Computed values

We ran r²SCAN on HSE06 geometries on the complex formed by F on the O site and C on the Al site in alpha-aluminum(III) oxide (charge +1, spin 1/2, about C1 symmetry, nucleus: Al with 5 O at 1.83 to 2.13 Å and 1 F at 1.85 Å, 3.17 Å from the atom with the most spin) (remark: the isotropic part lacks core polarization) and found that its a$_{iso}$(²⁷Al) is 19.4 MHz and its b(²⁷Al) = (A$_∥$ − A$_{iso}$)/2 is 1.57 MHz.
When Zn on Al's site next to interstitial H in wurtzite AlN [P63mc] (charge +1, spin 1/2, about Cs symmetry, nucleus: Al with 4 N at 1.88 to 1.90 Å, 4.94 Å from the atom with the most spin, mean of 2 alike) is calculated with r²SCAN on HSE06 geometries (remark: rough, as it's sensitive to the k-mesh; the isotropic part lacks core polarization), the a$_{iso}$(²⁷Al) is -5.03 MHz and the b(²⁷Al) = (A$_∥$ − A$_{iso}$)/2 is 1.81 MHz.